DFT results

Calculations on Zr3MoC4 (C2/m) with DFT (r2SCAN) yield a calculated band gap of 0.0 eV.

Calculations on TaSbO<sub>5</sub> (Pm) (-4.5% biaxial strain in the (001) plane) with GW (G₀W₀@PBE) yield a calculated band gap of 3.6 eV.